DFT results

Task: estimate the rev-vdW-DF2 result for Ru(c-CH2CHCHCHCHCH)(C6H6)* → Ru(C6H6)* + c-CH2CHCHCHCHCH* on Ru(0001) (remark: this method puts whole depositions too far uphill).
Answer: ΔEr (each adsorbed species calculated separately) -0.48 eV

Q: What does r2SCAN+rVV10//rev-vdW-DF2 give for CH3CH2OH(a) → CH3CH2O(a) + H(a) on the Mo(110) surface with a preadsorbed fluorine density of 10.7 atoms/nm² (slab cell with a surface area of 1.12 nm²) (remark: not checked against measurements; the layer has a lower arrangement that the search missed)?
A: The ΔEr (each adsorbed species calculated separately) is -1.24 eV.